RuO3(OH) adsorbed on the Ru(10-15) surface by rev-vdW-DF2 => minimum Ru(ads)-Ru(surf) bond distance 2.67 Å, d_min(O–Ru), adsorbate O to surface Ru 1.85 Å, longest Ru-O bond length in the adsorbate 2.15 Å, internal O-H bond length of the adsorbate 0.98 Å
the reaction Rh(Cp)* → Rh* + (Cp)* on Rh(211) by harmonic transition-state theory on RPBE//rev-vdW-DF2 => log10 of the rate constant of the forward reaction in s⁻¹ at 200 °C 6.6, log10 of the rate constant of the forward reaction in s⁻¹ at 300 °C 7.6, log10 of the rate constant of the forward reaction in s⁻¹ at 400 °C 8.4, log10 of the reverse rate coefficient in s⁻¹ per surface site at 300 °C, for unit coverages of the reacting species 8.9
amorphous InGaZnO4, In atom (bonded to 5 O; to 6 O without the defect; 2.60 Å from the defect) at an O vacancy (charge +2; the missing O was bonded to 3 In and 1 Ga; nearest metals Ga at 2.2 Å, In at 2.2 Å, In at 2.3 Å, In at 2.6 Å and Ga at 3.4 Å) by HSE06 on r2SCAN geometries (remark: such values missed their lab check, which had only other elements; a learned potential made the glass; the sign means little, as η is near 1) => ¹¹⁵In quadrupolar coupling constant C_Q 308 MHz
the gas-phase abstraction Al(CH3)2Cl + SiH3 → Al(CH3)2 + SiH3Cl by r2SCAN-D4 on a saddle from the learned potential OrbMol-v2 (remark: not checked against measurements; DFT didn't confirm this saddle) => TS electronic energy relative to isolated reactants (doublet surface) 30.4 kJ/mol
gaseous CuCl(PMe3)⁺, doublet, cation of: chloro(trimethylphosphine)copper by ωB97X-D3(BJ) => distance between Cu and Cl 2.075 Å, distance between Cu and P 2.239 Å, θ(Cl–Cu–P) 104 deg
ferroelectric orthorhombic hafnium oxide, Si atom occupying a Hf lattice site, charge +1, spin 1/2, about C1 symmetry, nucleus: Hf with 7 O at 2.04 to 2.32 Å, 3.54 Å from the atom with the most spin by HSE06 (remark: the electron may be partly the host's own; the isotropic part lacks core polarization) => ¹⁷⁷Hf HFC principal value A_ii (lowest in magnitude) -4.86 MHz, intermediate-magnitude principal value of the ¹⁷⁷Hf hyperfine tensor -5.21 MHz, principal component of A(¹⁷⁷Hf) with the largest absolute value -5.43 MHz
adsorbate-free Cu (111) facet, Cl atom (bonded to Mo, and to 2 Cu of the surface) of intact adsorbed MoO2Cl2, surface concentration Γ = 1.14 nm⁻² by RPBE ΔSCF on r2SCAN+rVV10 geometries (remark: its lab check passed, but had no case like this; partly dissociated, with a bond stretched by over 18%; at best metastable, as a reacted form is lower) => Cl 2p3/2 binding energy (referenced to the Fermi level, calibrated to one measured line) 198.23 eV
single Ir adatom at a B-type step on Ir(111) with 50% Si in the edge row, at every other site by r2SCAN+rVV10 (remark: the adatom is metastable, as it's lower once it enters or rearranges the surface; the added element's arrangement is assumed) => E_step − E_terrace (adatom at the lower step edge) -1.376 eV
second transition state in the aqueous cleavage of the Ge-S bond of Ge(OH)3-SGeH3 (a cluster model of sulfur-passivated germanium) by HCl, 3 further explicit waters, etchant at 1 mol/L, its parts already together, associative path; at this point: Ge-S breaks by ωB97M-V/SMD//B3LYP-D4 => Wiberg bond order between the central Ge and the leaving S 0.27, IAO partial charge of the central Ge 1.54 e, partial charge on the leaving sulfur from intrinsic atomic orbital analysis -0.28 e
O⁻ formation from gas-phase BaO by electron attachment with loss of atomic Ba by r2SCAN-D4//ωB97X-D3(BJ) (remark: not checked against measurements) => thermodynamic threshold (T = 0 K) 4.73 eV
wurtzite Zn0.67Mg0.33O with Be on 16.7% of the cation sites, stress-free, one quasi-random Zn24Mg16Be8O48 cell, uniform polarization reversal through the layered hexagonal structure by r²SCAN (remark: the same calculation in r2SCAN+rVV10 missed its lab check; real films switch at far lower fields) => intrinsic switching field from the maximum slope of the energy path, forward 16.7 MV/cm, ideal coercive field from the steepest point of the switching energy profile, backward 16.8 MV/cm
IrAl (Pm-3m), free-standing 0.64 nm thick (110) film, 3 layers of atoms, upper face decorated with ordered fluorine adatoms (7.9 nm⁻²), J ∥ [001], T = 300 K by RPBE on rescaled r2SCAN geometries (remark: not checked against measurements) => Sharvin conductance per unit width 6.97 G₀/nm, conductance per unit cross-section in the ballistic limit 0.840 ×10¹⁵ S/m², ballistic conductance per unit area relative to bulk 2.43, conductivity relative to bulk at the same constant relaxation time 2.06, G_bal/G_bal,clean along the same crystal direction 0.806
4-layer MoSe2 with AbA BcB AbA BaB stacking, atomic planes listed from the bottom, A/B/C for anions and a/b/c for cations by optB86b-vdW (remark: not checked against measurements) => avg. ESP at layer 2 atoms minus avg. ESP at layer 1 atoms (bottom-up numbering) -39.5 mV, avg. ESP at layer 3 atoms minus avg. ESP at layer 2 atoms (bottom-up numbering) 48.1 mV, avg. ESP at layer 4 atoms minus avg. ESP at layer 3 atoms (bottom-up numbering) -8.2 mV
reactant complex of the gas-phase abstraction Ni(EtCp)2 + OH → Ni(cyclo[C(CHCH3)CHCHCHCH])(EtCp) + H2O, in the doublet electronic state by PBE0-D3(BJ)//ωB97X-D3(BJ) (remark: not checked against measurements) => ΔH_298 with respect to the isolated reactants -110.2 kJ/mol
a-Ga-Zn-O (cation ratio Ga:Zn = 1:1), O atom (bonded to 2 Ga and 1 Zn; 3.04 Å from the defect) at an O vacancy holding one H (charge -1; as H on metal; the missing O was bonded to 2 Ga and 2 Zn; nearest metals Ga at 1.5 Å, Ga at 1.6 Å, Zn at 1.9 Å, Zn at 2.4 Å and Zn at 2.9 Å) by LAK on r2SCAN geometries (remark: such values missed their lab check; a learned potential made the glass; metals trap two of the electrons, and in HSE06 such forms are almost never as stable as charge +1) => nuclear quadrupole coupling constant C_Q of ¹⁷O 4.81 MHz
monoclinic P21/c HfO2 doped with 6.25% Te on the cation sites, zero stress, one Hf30Te2O64 special quasirandom structure (SQS) by r²SCAN (remark: not checked against measurements) => average high-frequency dielectric constant ε_∞ 4.66
gas-phase dissociative attachment (e + CH3CHFCH3 → H + CH3CHFCH2⁻, anion made up of weakly associated fragments), parent molecule: 2-fluoropropane by PBE0-D3(BJ)//ωB97X-D3(BJ) (remark: not checked against measurements) => thermodynamic threshold (T = 0 K) 2.64 eV
gaseous Zr(SiH3)(OMe)3, name: trimethoxo(silyl)zirconium by ωB97M-V//ωB97X-D3(BJ) => RMS radius of the vertically ionized orbital 1.7 Å
gas-phase dissociation GaMe(O2CH)⁺ → GaMe⁺ + O2CH by ωB97M-V//ωB97X-D3(BJ) (remark: not checked against measurements) => ΔE_diss(0 K) 4.30 eV
an isolated pair of neutral Ba and Au atoms, lowest electronic state found, positive if the Au end is positive by scalar-relativistic r2SCAN => electric dipole moment μ(r = 0.9 Å) 0.50 D, electric dipole moment μ(r = 1 Å) -1.22 D, electric dipole moment μ(r = 1.1 Å) -4.05 D, electric dipole moment μ(r = 1.2 Å) -5.51 D, electric dipole moment μ(r = 1.3 Å) -6.38 D, electric dipole moment μ(r = 1.4 Å) -6.94 D
scandium trialuminide (Pm-3m), slip by 1/2[1-10] on (111), interplanar spacing at the slip plane 2.29 Å, 3% compressive strain normal to the slip plane, work against the constant normal stress included by PBEsol on r2SCAN geometries (remark: not checked against measurements) => unstable stacking-fault energy, relaxed only along the normal 1200 mJ/m², generalized stacking fault energy (GSFE) at the end of the slip path, relaxed only normal to the fault plane 689 mJ/m²
amorphous 5:1:3 indium-gallium-zinc oxide, O atom (bonded to 2 In and 1 Ga; 3.87 Å from the defect) at interstitial H (charge -1; as a hydroxyl; nearest metals Ga at 2.4 Å, Ga at 2.5 Å, In at 2.6 Å, Zn at 3.0 Å and In at 3.1 Å) by r²SCAN (remark: not checked against measurements; a learned potential made the glass; it may ionize in a larger cell; metals trap two of the electrons, and in HSE06 such forms are almost never as stable as charge +1; includes a lasting rearrangement of the glass; without the cell's charged background, about 0.2 eV higher per unit of positive charge; with the core hole its sign may differ) => initial-state chemical shift of the O 1s binding energy from its mean in the defect-free film -0.17 eV, initial-state contribution to the O 1s binding energy shift, referenced to the same atom with no defect present 0.18 eV
gaseous Sn(NEtMe)2⁺, doublet, cation of: bis(ethylmethylamido)tin by ωB97X-D3(BJ) => center-to-ligand d_min(Sn–N) 1.983 Å, maximum Sn–N distance (central atom to ligand) 2.279 Å, θ(N–Sn–N) 91 deg
diamond cubic silicon (Fd-3m), Ir at a substitutional site, most stable configuration of each charge state by HSE06 => relaxation volume in charge state 0 -3.0 Å3, biaxial strain coefficient of the formation energy, (001) plane, tensile strain positive, charge state q = 0 23 meV/%, lowest slope of formation energy vs. tensile strain among defect orientations, uniaxial stress along [110], charge 0 -16 meV/%, strain sensitivity of the defect formation energy under [110] uniaxial tensile stress, signed maximum over orientations (q = 0) 38 meV/%
isolated neutral Ga–Cs diatomic system, head-on impact, CM-frame energies, lowest electronic state obtained by scalar-relativistic Hartree-Fock (remark: not checked against measurements) => minimum interatomic separation R_min in a collision at 1000 eV 0.660 Å, minimum interatomic separation R_min in a collision at 3000 eV 0.4669 Å
gaseous AlHPh, name: hydrido(phenyl)aluminium by ωB97M-V//ωB97X-D3(BJ) => cation relaxation energy (E_relaxed − E_neutral geometry) -0.87 eV, E(anion//anion) − E(anion//neutral) -0.39 eV
gaseous GeCl3(OSiH3), name: trichloro(siloxy)germane by binary-encounter-Bethe (BEB) theory on Hartree-Fock orbitals with an ωB97M-V threshold (remark: not checked against measurements) => total EI cross section (100 eV) 15.9 Å², total EI cross section (200 eV) 12.5 Å², total EI cross section (500 eV) 7.22 Å², total EI cross section (1000 eV) 4.34 Å²
aqueous-phase Si–N bond cleavage by H2O, assisted by H3PO4, at the Si(OH)2-NH linkage of the ring Si(OH)2NH(SiH2NH)3 (cluster model of silicon nitride), 3 extra explicit H2O, [etchant] = 1 M, associative pathway by ωB97M-V/SMD//B3LYP-D4 (remark: this method missed its lab check) => electronic energy of the reactant complex relative to the isolated reactants -48.4 kJ/mol, E_el(TS1, Si-O formation) − E_el(separated reactants) -31.3 kJ/mol, electronic energy of INT1 (adduct) relative to the isolated reactants -46.1 kJ/mol, ΔE(TS2, H transfer) relative to separated reactants -19.4 kJ/mol, electronic energy of the second intermediate (adduct) relative to the isolated reactants -48.7 kJ/mol, electronic energy of the third saddle point (Si-N breaking) relative to the separated-reactant limit -36.6 kJ/mol
sinoite (disilicon dinitride oxide), N vacancy adjacent to a F atom occupying an O lattice site, charge +1, spin 1/2, about C1 symmetry, nucleus: Si with 1 O at 1.60 Å and 2 N at 1.70 to 1.73 Å, 3.2 Å from the atom with the most spin by DD-PBE0 on HSE06 geometries (remark: this charge is never the stable one; the isotropic part lacks core polarization) => ²⁹Si isotropic hyperfine coupling constant -356 MHz, A_dip(²⁹Si) (A∥ = A_iso + 2A_dip) -29.1 MHz
free-standing ZrO2 slab (parent phase: polar orthorhombic Pca21, orientation: (011), cation layers: 8), polar axis ∥ c, H2O adsorbed on both sides (4 per side per 38 Å² cell), the positive side losing 1 H⁺ per cell to the negative side by r2SCAN+rVV10 (remark: not checked against measurements) => cation sublattice layer spacing L7–L8 (L1 at the positive face of the polarization P) 1.723 Å
alpha-cristobalite SiO2 (101) surface, single silanol coverage 4.9 /nm², reaction O-SiMe3* + H → O-SiMe2(CH2)* + H2 (hydrogen abstraction by a radical; following O-H* + SiMe3(NMe2) → O-SiMe3* + HNMe2; the grafted Si is bonded to one O of the surface), surface cell area 1.63 nm² by ωB97M-V//r2SCAN+rVV10 with a CCSD(T) cluster correction (remark: not checked against measurements) => activation energy from the adsorbed state 0.49 eV, saddle-point energy relative to the separated reactants 0.50 eV, reverse reaction barrier relative to the adsorbed product state 0.63 eV, ΔE‡_overall, largest rise from any state to a subsequent one, desorption step included 0.50 eV
niobium carbide (Fm-3m), W atom occupying a Nb lattice site by r²SCAN => Bader charge on W 1.69 e, atomic magnetic moment of tungsten 0.0 μB, defect relaxation volume -1.9 Å3, shortest W-C interatomic distance 2.15 Å